DFT results

tetragonal Y-Ni-Al compound YNi2Al2 (I4/mmm, No. 139), neutral Al self-interstitial (Al_i), supercell size: 30 atoms by r2SCAN → largest shift of a host atom 0.566 Å